| Crystal | Method | Remark | Hopping rate per path in the easiest direction at 25 °C [s⁻¹] | Hopping rate per path in the easiest direction at 100 °C [s⁻¹] | Hopping rate per path in the easiest direction at 250 °C [s⁻¹] | Hopping rate per path in the easiest direction at 400 °C [s⁻¹] |
|---|---|---|---|---|---|---|
| a single Au adatom on monolayer 1T-PtS2 | transition-state theory on r2SCAN+rVV10 | this method missed its lab check on barriers; may depend on the cell and k-mesh | 8.6e+08 | 3.4e+09 | 1.6e+10 | 3.8e+10 |
| a single Ga adatom on Al(100) | transition-state theory on PBEsol with r2SCAN+rVV10's prefactor | the same calculation in r2SCAN+rVV10 missed its lab check on barriers | 11000 | 580000 | 5.3e+07 | 6.5e+08 |